Calculated properties

Formula	Space group	System	Functional	Remark	Result
InGaZnO4 in a low-density amorphous state at 4.75 g/cm³	-	O atom (bonded to 1 In, 1 Ga and 1 Zn; 3.77 Å from the defect) at an O vacancy holding two H (charge 0; as two H on metals; the missing O was bonded to 1 In and 3 Zn; nearest metals Zn at 1.8 Å, In at 1.9 Å, Zn at 2.0 Å, Zn at 3.2 Å and Zn at 3.2 Å)	HSE06 on r²SCAN geometries	such values missed their lab check; a learned potential made the glass; includes a lasting rearrangement of the glass	quadrupole coupling C_Q of ¹⁷O 3.94 MHz
amorphous In-Zn-O with In:Zn = 2:1	-	Zn atom (bonded to 4 O at 1.87 to 2.06 Å), quenched, defect-free, sample ID 6	LAK on r²SCAN geometries	such values missed their lab check; a learned potential made the glass	quadrupole coupling C_Q of ⁶⁷Zn 23.1 MHz
Ru(0001), with a quarter layer of O in hcp hollows (2×2)	-	C atom (bonded to 3 H and C; 2.9 Å above the adsorbate-free surface's top heavy atom; one of 2 alike) of intact adsorbed SiH2(NEt2)2, coverage 0.57 per nm²	PBEsol ΔSCF on r²SCAN+rVV10 geometries	its lab check passed, but had no case like this; partly dissociated, with a bond stretched by over 18%; at best metastable, as a reacted form is lower; a bond of the surface opens	core-level C 1s binding energy (from the Fermi level, calibrated to one measured line) 285.02 eV
gaseous MoCpCl(CO)2	-	name: dicarbonylchloro(cyclopentadienyl)molybdenum	G0W0@ωB97X-D3(BJ)//ωB97X-D3(BJ)	not checked against measurements; a ground state's spin is unsure	binding energy of occupied level 13 (counted from the highest, with levels of like energy grouped) 15.4 eV; binding energy of occupied level 14 (counted from the highest, with levels of like energy grouped) 16.0 eV; binding energy of occupied level 15 (counted from the highest, with levels of like energy grouped) 18.2 eV; binding energy of occupied level 16 (counted from the highest, with levels of like energy grouped) 18.5 eV; binding energy of occupied level 17 (counted from the highest, with levels of like energy grouped) 18.8 eV; binding energy of occupied level 18 (counted from the highest, with levels of like energy grouped) 19.0 eV
SiH3(NMe2) adsorbed on bare diamond(100), with symmetric dimers (2×1)	-	0.99 intact molecules per nm²	r²SCAN+rVV10	a lower magnetic state wasn't used; at best metastable, as a reacted form is lower in r2SCAN+rVV10	shortest nonbonded distance from adsorbate N to surface C 2.82 Å; largest change in Si-N bond length on adsorption 0.021 Å
polar orthorhombic HfO2	Pca21	In(Hf), charge -2, spin 1/2, about C1 symmetry, nucleus: O with 2 Hf at 2.03 Å and 1 In at 2.15 Å, 2.15 Å from the atom with the most spin	PBEsol on HSE06 geometries	this charge is never the stable one; the electron may be partly the host's own	isotropic ¹⁷O hyperfine coupling a -94.6 MHz; axial ¹⁷O hyperfine coupling b (A∥ = a + 2b) -8.07 MHz; quadrupole coupling eQVzz/h of ¹⁷O 1.76 MHz; net spin on the atom (in its Voronoi cell) 0.067 electrons
reaction Rh(Me-amd)(CO)2* → Rh(CH3NC(CH3)NCH2)(CO)2* + H* on Rh(111) precovered with 10.2 Si per nm²	-	1.57 nm² cell, Me-amd: N,N'-dimethylacetamidinate	RPBE//rev-vdW-DF2	-	energy of the transition state relative to the gas-phase reactant -0.22 eV
cubic BAs	-	Sc(B), most stable geometry for each charge state	hybrid DFT (HSE06)	not checked against measurements	change in formation energy at a hydrostatic volume change of -1.5% (charge 0) 252 meV; change in formation energy at a hydrostatic volume change of +1.5% (charge 0) -249 meV; change in formation energy at -2% biaxial strain in the (001) plane in the most favourable orientation (charge 0) 485 meV; change in formation energy at +2% biaxial strain in the (001) plane in the most favourable orientation (charge 0) -532 meV; change in formation energy at -1% strain under uniaxial stress along [110] in the most favourable orientation (charge 0) 40 meV; change in formation energy at +1% strain under uniaxial stress along [110] in the most favourable orientation (charge 0) -209 meV